Calculated properties

Cl on N's site beside a vacancy of N in free-standing monolayer h-BN / hybrid DFT (HSE06) (remark: not checked against measurements) / pair binding energy (positive means attraction) for neutral pair from neutral constituents: 2.14 eV